First-principles data

When KNaLa2Ag(BO3)3 [Ima2] is calculated with r²SCANh, the formation energy is -2.72 eV per atom.

When a hydrogen interstitial defect (Hᵢ) in SiSe [P2₁/c] is calculated with the study of a defect in HSE06 (with r²SCAN+rVV10's lattice and size correction), the defect's donor level by HSE06, below the conduction-band bottom is 0.61 eV, the defect's acceptor level by HSE06, above the valence-band top is 0.36 eV, the defect's deepest level by HSE06, from the nearer band edge is 0.36 eV and the formation energy of interstitial H⁺ at the valence-band top, from H2 gas, by HSE06 is 1.42 eV.

When MoNiB [Pnma] is calculated with r²SCAN, the formation energy is -0.40 eV per atom.

We ran r²SCAN on GdPS₄ [I4₁/acd] (remark: the magnetic order is undecided) and found that its largest atomic moment is 6.99 μB, its magnetisation is 0.00 T and its lead of parallel spins over the best other order is -1 meV per magnetic atom.

When BiVO₄ [P4̄3m] is calculated with r²SCAN, the computed least direct gap is 3.42 eV.

When Rb₂VSe₃ [C2/m] is calculated with r²SCAN+rVV10, the density is 3.85 g/cm³, the energy above competing phases is 12 meV/atom and the cohesive energy is 3.69 eV/atom.

We ran r²SCAN on Cu9Al7Te16 [P-4] and found that its volume is 27.1 Å³ per atom.

When Rh₂Pd₆Zn₆Te [P4mm] is calculated with r²SCAN, the volume is 15.0 Å³ per atom.

When CsTa₄WSi₁₀N₂₀ [Amm2] is calculated with r²SCAN, the volume is 13.4 Å³ per atom.

We ran r²SCAN+U with the RPA's correction on a neutral nickel-site vacancy (V_Ni) in bunsenite (NiO) and found that its energy of a vacancy of Ni with the RPA's correction is 3.31 eV.

When KLa₅C₂Cl₁₀ [P2₁/c] is calculated with r²SCAN+rVV10, the formation energy is -2.36 eV per atom.

When PbMg₃₁Zn₈O₄₀ [I4/m] is calculated with r²SCAN, the bulk modulus is 167 GPa.

When Cu₃VTe₃Se [R3m] is calculated with r²SCAN+rVV10, the shear modulus is 23 GPa and the Young's modulus is 58 GPa.

When Hf₂GeN [P6₃/mmc] is calculated with r²SCAN, the bulk modulus is 181 GPa.

When the (211) surface of K₂GaAlTe₄ [I4̄2m] is calculated with r²SCAN+rVV10, the surface energy is 0.36 J/m².

We ran r²SCAN on Sn₅O₆ [P2₁] and found that its shear modulus is 17 GPa and its Young's modulus is 40 GPa.

When the (101) surface of GeSb₇ [Pm] is calculated with r²SCAN, the surface energy is 0.20 J/m².

When the (311̄) surface of Tl₂CS₃ [C2/c] is calculated with r²SCAN+rVV10 (remark: perhaps lowered by a distortion), the surface energy is 0.30 J/m².

We ran DD-r²SCANH with spin-orbit coupling on PbPtBr₆ [C2/c] and found that its computed band gap is 2.79 eV.

When CoAu₇As₁₆ [P1] is calculated with r²SCAN, the bulk modulus is 65 GPa.

We ran the study of a defect (r²SCAN+rVV10, against HSE06's band edges) on a hydrogen interstitial defect (Hᵢ) in GaAl₄P₅ [Cmc2₁] and found that its defect's formation energy in mid-gap, under the growth that favours it is 2.07 eV.

When a neutral copper-site vacancy (V_Cu) in Na₄Cu₂SbP [Amm2] is calculated with r²SCAN, the change of the net moment by a vacancy is 0.99 μB.

We ran r²SCAN on Sr₂CaSbBO₃ [P6₃/m] and found that its magnetic moment is 0.00 μB per atom.

We ran r²SCAN+rVV10 on LiGdSe₂ [R3̄m] and found that its formation energy is -1.92 eV per atom.

When Ni₃IrN [Pm3̄m] is calculated with r²SCAN, the volume is 10.5 Å³ per atom.

We ran r²SCANh on Lu2TiO5 [Cmcm] and found that its volume is 13.8 Å³ per atom.

We ran r²SCAN on the (111) surface of α-PbO2-type TiO₂ and found that its ionization energy is 7.54 eV. In the lab, TiO2 (anatase, I41/amd) shows an ionisation energy of 7.3 eV (valence band maximum relative to vacuum).

When Ni₄VW₃O₁₆ [P2] is calculated with r²SCAN, the volume is 10.3 Å³ per atom.

When Bi₁₂In₁₉IrO₄₈ [R3̄] (gap: own, wavelength: 589, thickness: 500) is calculated with r²SCAN with independent particles and r²SCANh's gap, at 589 nm, the refractive index at 589 nm, if that lies below the direct gap is 2.31 and the birefringence at 589 nm, if that lies below the direct gap is 0.002.

When Na₃La(O₂)₃ [P1] is calculated with a fit to the RPA's screening (on r²SCAN's bands), the inverse range of the screening is 1.36 Å⁻¹.

We ran r²SCAN on Ta2Zn2N [P-3m1] and found that its bulk modulus is 180 GPa.

When BSe [P6₃/mmc] is calculated with vdW-DF-cx, the volume is 16.1 Å³ per atom.